Simulation summary

With HSEsol, we obtain for CdAlSbTe [R3m] a magnetization M of 0.00 Bohr magnetons per atom. Calculations on La3Se4 [I-43d] with DFT (PBEsol) yield a magnetization M of 0.00 Bohr magnetons per atom. Calculations on Tl6WO12 [R-3] with r2SCAN+rVV10 yield a magnetization M of 0.00 Bohr magnetons per atom. Calculations on Aurivillius-phase SrBi2Ta2O9 [Cmc21] with r2SCAN+rVV10 yield a magnetization M of 0.00 Bohr magnetons per atom. With hybrid DFT (HSE06), we obtain for BeGeN2 [Pna21] a magnetization M of 0.00 Bohr magnetons per atom. Calculations on Ag2GaBS4 [I-4] with hybrid DFT (HSE06) yield a magnetization M of 0.00 Bohr magnetons per atom. With hybrid DFT (HSE06), we obtain for GaAl2N3 [Cmc21] a magnetization M of 0.00 Bohr magnetons per atom. Calculations on Dy4ZnS2 [Cmcm] with DFT (r2SCAN) (remark: 4f moments left out; the magnetic order is undecided) yield a magnetization M of 0.06 Bohr magnetons per atom. Calculations on ZnInAlSe4 [I-4] with r2SCAN+rVV10 yield a magnetization M of 0.00 Bohr magnetons per atom. Calculations on KSi [I41/acd] with DFT (r2SCAN) yield a magnetization M of 0.00 Bohr magnetons per atom. With DFT (r2SCAN), we obtain for α-Fe6Ga5 a magnetization M of 1.35 Bohr magnetons per atom. Calculations on ScAgSn2 [P4/mmm] with DFT (r2SCAN) yield a magnetization M of 0.00 Bohr magnetons per atom.